First-principles data

Calculations on trigonal Ni₂Cu₃Bi₃ [#143] with r²SCAN+rVV10 yield a D_calc of 9.77 g/cm3, an energy above the convex hull of competing phases of 45 meV atom⁻¹, a cohesive energy per atom of 3.69 eV/atom and a DOS at the Fermi level of 0.51 per eV per atom.

With r2SCAN, we obtain for tetragonal Y₄N₃ [#139] a D_calc of 5.56 g/cm3, a cohesive energy per atom of 6.02 eV/atom and a DOS at the Fermi level of 0.292 per eV per atom.

With r2SCAN, we obtain for orthorhombic MnTh₂N₃ [#71] a D_calc of 10.76 g/cm3, an energy above the convex hull of competing phases of -15 meV atom⁻¹, a cohesive energy per atom of 6.48 eV/atom and a DOS at the Fermi level of 0.25 per eV per atom. In experiments on MnTh2N3 (Immm), the density is 10.796 g/cm³ (U2CrN3 type, X-ray density, X-ray diffraction).

Calculations on trigonal Ba₃Sn₄Ge₂ [#164] with r2SCAN yield a D_calc of 5.72 g/cm3, an energy above the convex hull of competing phases of 19 meV atom⁻¹, a cohesive energy per atom of 3.65 eV/atom and a DOS at the Fermi level of 0.04 per eV per atom.

With r²SCAN+rVV10, we obtain for CuZnCoFeS4 [Pc] a D_calc of 4.24 g/cm3, an energy above the convex hull of competing phases of 35 meV atom⁻¹ and a cohesive energy per atom of 4.10 eV/atom.

With r²SCAN+U, we obtain for orthorhombic CrO(SO₄) [#19] a D_calc of 3.31 g/cm3 and an energy above the convex hull of competing phases of 78 meV atom⁻¹.

Calculations on MnFe2B4 [Immm] with r2SCAN yield a D_calc of 6.28 g/cm3, an energy above the convex hull of competing phases of 29 meV atom⁻¹, a cohesive energy per atom of 5.59 eV/atom and a DOS at the Fermi level of 0.25 per eV per atom.

With r²SCAN+U, we obtain for monoclinic BiZn₂₃Fe₃O₃₀ [#8] a D_calc of 5.84 g/cm3 and an energy above the convex hull of competing phases of 28 meV atom⁻¹.

Calculations on Ni2Pd3Cu2Au [P4mm] with r2SCAN yield a D_calc of 11.75 g/cm3, an energy above the convex hull of competing phases of 46 meV atom⁻¹, a cohesive energy per atom of 4.15 eV/atom and a DOS at the Fermi level of 0.50 per eV per atom.

Calculations on Y3ScSi3 [Pmc21] with r2SCAN yield a D_calc of 4.19 g/cm3, an energy above the convex hull of competing phases of 13 meV atom⁻¹, a cohesive energy per atom of 5.18 eV/atom and a DOS at the Fermi level of 0.60 per eV per atom.

With PBEsol, we obtain for ThCr2GeC [Cmcm] a D_calc of 9.30 g/cm3, an energy above the convex hull of competing phases of 93 meV atom⁻¹ and a DOS at the Fermi level of 0.50 per eV per atom.

With r²SCAN+U, we obtain for orthorhombic MnVBO₄ [#62] a D_calc of 4.49 g/cm3.

With r2SCAN, we obtain for hexagonal Cu₃Ge [#194] a D_calc of 8.83 g/cm3, a cohesive energy per atom of 3.87 eV/atom and a DOS at the Fermi level of 0.254 per eV per atom.

With r2SCAN, we obtain for monoclinic LaAu₃C₃ [#11] a D_calc of 10.73 g/cm3, an energy above the convex hull of competing phases of 68 meV atom⁻¹, a cohesive energy per atom of 5.67 eV/atom and a DOS at the Fermi level of 0.24 per eV per atom.

With r2SCAN, we obtain for MgBe2As2 [P-3m1] a D_calc of 4.02 g/cm3, an energy above the convex hull of competing phases of -55 meV atom⁻¹ and a cohesive energy per atom of 3.45 eV/atom.

With r2SCAN, we obtain for orthorhombic HfO₂ [#60] a D_calc of 9.51 g/cm3 and a cohesive energy per atom of 7.79 eV/atom. In experiments on HfO2 (phase not stated), the density is 10.2 g/cm³ and the cohesive energy is 7.98 eV per atom (atomization enthalpy at 298 K, from measured heats, thermochemical cycle).